DFT results

Calculations on ordered Ba0.25Sr0.75O2 in No. 44 with r²SCAN (remark: doubtful: the cell and its end members may not have kept one structure) yield an E_mix (ref. SrO2 and BaO2, both Cmcm) of 16.54 meV atom⁻¹.
Calculations on ordered Ba0.5Sr0.5O2 in No. 38 with PBEsol (remark: doubtful: the cell and its end members may not have kept one structure) yield an E_mix (ref. SrO2 and BaO2, both Cmcm) of 27.92 meV atom⁻¹.